According to PET-OMat-S (machine-learned potential), AlCuSTe [I2₁2₁2₁] has an average volume per atom of 23.0 Å^3/atom.
According to r2SCAN+D3(BJ), Al₂CuSe₃I [Cm] has an electron effective mass m* of 0.21 m0.
According to HSE06 hybrid DFT, Ba4BiTaO8 [Cmmm] has a theoretical direct gap Eg,dir of 3.365 eV.
At the HSE06 hybrid DFT level, Ge₂O [P3̄m1] shows a lowest optical phonon frequency at Γ (imaginary shown as negative) of -263.3 1/cm.
At the PET-MAD-S 1.6+D3(BJ) (machine-learned potential) level, ordered Cd₀.₅Hg₀.₅Se [Cm] (-0.75% biaxial strain in the (001) plane) shows a lowest optical phonon frequency at Γ (imaginary shown as negative) of 21.82 1/cm.
According to r2SCAN meta-GGA, ZnIr₂Zr [P4/mmm] (-0.75% biaxial strain in the (110) plane) has a lowest optical phonon frequency at Γ (imaginary shown as negative) of 125.6 1/cm.
According to DFT-LDA, AuCs₅O₂Se [P4/mmm] has a formation energy of -1.19 eV/atom.
According to SCAN, Mo2PtNi [Pmmm] has a DOS near EF (about ±0.2 eV) of 0.747 states/eV per atom and an average electron speed at the Fermi level of 3.755 10⁵ m/s.